Sn$_{2}$PtS$_{6}$ [C2/m]
functional: vdW-DF-cx
remark: doubtful
hole mass (harmonic mean over directions): 0.792 m_e